DFT results

formula; space group; theory; VB1–VB2 splitting [eV]
rhombohedral Na2CaGeCl6; R3; r2SCAN+rVV10; 1.19
tetragonal Na2PdH4; I4/mmm; r2SCAN; 0.63
monoclinic C14H19NO4S; P2_1; r2SCAN+rVV10; 0.00
trigonal CsRbThCl6; P-31c; r2SCAN+rVV10; 0.00
orthorhombic ordered Hg0.5Zn0.5Te; Pmn2_1; r2SCAN+rVV10; 0.01
triclinic C12H15Br3; P-1; r2SCAN+rVV10; 0.19
Sc3NTe3; P21/c; r2SCAN; 0.17
monoclinic CaAsP; C2; r2SCAN; 0.99